1. titanium tungsten oxide TiWO5 (space group Pmn21), shear strain of +4.5% between the [010] and [001] directions: PBE energy relative to the unstrained cell 4.623 meV/atom, shear stress 2.415 GPa
2. TiSiO4 (space group P2), +3% uniaxial strain along [001], other dimensions held: PBEsol energy relative to the unstrained cell 2.239 meV/atom, uniaxial stress, positive in tension 1.591 GPa
3. Be4La2YScO10 (space group P1), -1% [001] uniaxial strain: PET-OMat-S (machine-learned potential) energy relative to the unstrained cell 0.454 meV/atom, uniaxial stress, positive in tension -1.229 GPa
4. lithium gallium tungsten oxide LiGaW2O8 (space group P2/c), shear strain of +4.5% between the [001] and [010] directions: SevenNet-0 (machine-learned potential) energy relative to the unstrained cell 4.578 meV/atom, shear stress 2.881 GPa